Formula & Space group & Theory & Remark & Formation energy [eV atom⁻¹] \\
\hline
CuRhNb & I4mm, No. 107 & OFR2 & - & -0.23 \\
WTaN & P31m, No. 157 & rSCAN & doubtful: it includes the strain energy of another functional's geometry & -0.58 \\
HfSn3S4Se4 & P3m1 & SevenNet-0 (machine-learned potential) & doubtful: it includes the strain energy of another functional's geometry & -0.63 \\
Ba2AuAs & Fm-3m & SCAN & doubtful: it includes the strain energy of another functional's geometry & -1.13 \\
TaZr2Ge6 & C222 & DFT-LDA & doubtful: it includes the strain energy of another functional's geometry & -0.53 \\
PbGe$_{3}$Si$_{2}$N$_{8}$ & R$\bar{3}$m, No. 166 & PET-OMat-S (machine-learned potential) & - & 0.06 \\
Mo$_{2}$O$_{3}$ & R$\bar{3}$c, No. 167 & vdW-DF2 & doubtful: it includes the strain energy of another functional's geometry & -2.03 \\
Tl$_{2}$MoNaF$_{6}$ & Fm$\bar{3}$m, No. 225 & GGA-PBEsol & - & -2.15 \\
LaBiO2Se & P21/m & GGA-PBEsol & - & -2.05 \\
MoWTaAg & Pm, No. 6 & PET-OMat-S (machine-learned potential) & - & 0.31 \\
Bi$_{2}$P$_{2}$Te$_{4}$IBr$_{3}$ & Cm, No. 8 & PET-OMat-S+D3(BJ) (machine-learned potential) & - & -0.35 \\
MoTiNb$_{2}$ & F$\bar{4}$3m, No. 216 & HSE & doubtful: it includes the strain energy of another functional's geometry & 0.03 \\